* HgZn2SeTe2 (C222): DFT-PBEsol computed bandgap 0.00 eV
* Sr2Ca4SeTe5 (C2/m): DFT (LDA) computed bandgap 1.47 eV
* IrPtSi2 (P21/c), 2 + 2 superlattice: HSEsol computed bandgap 0.00 eV
* MoWN4 (P-6m2), 1/1 SL: DFT-HSE06 computed bandgap 1.35 eV
* Sr4BiSbBr2 (P21/m), 2/2 SL: DFT-HSE06 computed bandgap 1.33 eV
* Ba2Ir3Pt (R-3m): r²SCAN+SOC computed bandgap 0.00 eV
* Ti6GeSb (C2/m), 2/2 SL: DFT-r2SCAN computed bandgap 0.00 eV
* Lu (P63/mmc): r²SCAN-L computed bandgap 0.00 eV; vs experiment: band gap 0 eV (a metal, no gap)
* fluorite-type stannic oxide (Fm-3m): LAK computed bandgap 1.00 eV; vs experiment: SnO2 (P42/mnm): band gap 3.6 eV (bulk)
* Sr4RhAu (P4/mmm), 1/1 SL: WC computed bandgap 0.00 eV
* Mo2RuPtSi2 (Pmc21), 1/1 SL: DFT (LDA) computed bandgap 0.00 eV
* titanium (Im-3m): DFT-HSE06 computed bandgap 0.00 eV; vs experiment: band gap 0 eV (β (bcc), metallic, no gap)
* chalcopyrite zinc germanium arsenide: GW (G₀W₀@HSE06) computed bandgap 1.25 eV; vs experiment: band gap 1.16 eV (thermal gap, extrapolated to 0 K, conductivity)
* Ca2Pd4SnGeSi2 (P4mm), 2/2 SL: optB88-vdW computed bandgap 0.00 eV
* ZrSeHI, freestanding sheet, two monolayers stacked with a 180° twist, selenium above hydrogen: HSE06+D3 computed bandgap 0.93 eV
* Cr3Sn (P63/mmc): AM05 computed bandgap 0.00 eV
* ScInN2 (P-4m2), 1/1 SL: DFT-HSE06 computed bandgap 2.31 eV
* Ca2CdZnSe2S2 (Pmm2), 1/1 SL: DFT-r2SCAN computed bandgap 2.09 eV
* Pt3Rh3Mg4In2 (Pmma), 2/2 SL: DFT-HSE06 computed bandgap 0.00 eV
* NbPt (Pmma): DFT-r2SCAN computed bandgap 0.00 eV; vs experiment: NbPt (phase not stated): band gap 0 eV (a metal, no gap)
* AuAg (R-3m): MS2 computed bandgap 0.00 eV
* ZrNbMo2SiGe (Pm), 1/1 SL: HISS computed bandgap 0.00 eV
* Cs4Cd4P2BiSb (P4mm), 1/1 SL: WC computed bandgap 0.00 eV
* Mg4ZnHgAs4 (P3m1), 2/2 SL: DFT-HSE06 computed bandgap 0.56 eV